First-principles data

crystal	space group	method	remark	formation energy from the elements [eV atom⁻¹]
Rh3BaB2	P6/mmm	GGA-PBEsol	-	-0.47
RbCd2BO3Br2	R32	GGA-PBEsol	-	-1.64
PbSn2Pd6Ca3	C2/m	DFT-LDA	doubtful: it includes the strain energy of another functional's geometry	-0.67
IrAsTe	Pmn21	LAK	doubtful: it includes the strain energy of another functional's geometry	-0.46
Mg2LuZn4	I4/mmm	HSE	doubtful: it includes the strain energy of another functional's geometry	-0.17
ZnCdMg2S4	Cm	vdW-DF-C09	-	-1.19
Mo5NbTa2	C2/m	HSE	-	-0.11
AlZn2Pt	P4/mmm	optB88-vdW	doubtful: it includes the strain energy of another functional's geometry	-0.42
AlRhMoNb	P4mm	PET-MAD-S 1.6 (machine-learned potential)	-	-0.42
Ba2SrCu6Al3	C2/m	MACE-MPA-0 (machine-learned potential)	-	-0.22
Al3Fe2Mn	Cmmm	r²SCAN	-	-0.29
Pd4CdMgCa4	C2/m	SOGGA	-	-0.57
Zr3N2	R-3c	HSE	-	-1.52
GaAlNa2S4	I-42m	GGA-PBEsol	-	-1.08
Co3Fe5	R32	r2SCAN+rVV10	-	-0.04
AlInPAs	P3m1	MACE-MPA-0 (machine-learned potential)	-	-0.36